DFT results

Q: What does HSE give for RbAg2AsS4 in I222?
A: The mean atomic volume is 26.3 Å3/atom.

Q: What does r²SCAN give for S4N4 in I-42m?
A: The mean atomic volume is 20.3 Å3/atom.

Task: estimate the r²SCAN+rVV10 result for rock salt germanium(II) selenide.
Answer: ρ_calc 5.76 g/cc, cohesive energy per atom 3.55 eV atom⁻¹ and DOS at EF 0.003 per eV per atom
Experimentally, GeSe (Pnma) has a cohesive energy of 642 kJ/mol (heats of formation). Experimentally, GeSe (orthorhombic, Pnma) has a density of 5.52 g/cm³.

Q: What does r²SCAN, harmonic give for Ca2HgZnS4 in I-42m (element: Zn)?
A: The square root of the one-axis MSD of zinc atoms at 298 K calculated with the r²SCAN functional is 0.137 Å.

Task: estimate the HSE result for BaSrBiSbO6 in R3.
Answer: calculated electronic band gap 3.09 eV

Task: estimate the r²SCAN result for KRh6B4 in P6/mmm.
Answer: ΔHf -0.19 eV atom⁻¹

Task: estimate the r²SCAN+DMFT at 600 K with a fixed double counting result for Fe2Co3Ga in P-3m1.
Answer: T_vis of a 10 nm metal film from DMFT 23 %, paramagnetic gap from the DMFT optics calculation 0.0 eV, ∫σ_DMFT(ω)dω/∫σ_band(ω)dω for ħω below 0.5 eV 50 %, optical absorption coefficient α at λ = 5000 nm (DMFT) 22.9 per μm, DMFT-calculated reflectivity R at λ = 5000 nm 80 % and flat-surface solar absorptivity calculated by DMFT 34.9 %

Q: What does r²SCAN+rVV10, from the optical spectrum give for Ca4MgSn3 in I4/mcm?
A: The Drude plasma frequency is 2.61 eV.

Task: estimate the r²SCAN result for Zr8Sn4CN3 in P-3m1.
Answer: modulus of rigidity 80 GPa and modulus of elasticity in tension 202 GPa

Q: What does r²SCAN give for the (01-15) surface of Li2Cd5O5 in P3m1?
A: The surface energy per unit area is 0.76 J m⁻².

Task: estimate the r²SCAN+rVV10 result for Ti4CN in P2_1/c.
Answer: ρ_calc 4.77 g/cc, energy relative to competing phases 1 meV atom⁻¹, cohesive energy per atom 6.50 eV atom⁻¹ and DOS at EF 0.52 per eV per atom

Q: What does r²SCAN give for Cu2MgIn2S5 in Cm?
A: The κph,a (300 K, r2SCAN BTE) is 5.17 W m⁻¹ K⁻¹, the BTE-calculated b-direction phonon thermal conductivity κph at 300 K in r2SCAN is 6.35 W m⁻¹ K⁻¹, the κph ∥ c (300 K, BTE, r2SCAN) is 5.26 W m⁻¹ K⁻¹, the phonon mean-free-path at a normalised accumulated thermal conductivity of 0.5 at 300 K (Peierls–Boltzmann equation, r²SCAN) is 147.3 nm, the average LTC at 300 K excluding isotope scattering, from r2SCAN Boltzmann transport calculations is 5.62 W m⁻¹ K⁻¹ and the fractional four-phonon contribution to the inverse lifetime of heat-carrying phonons at 300 K from Boltzmann transport theory at the r2SCAN level is 16.5 %.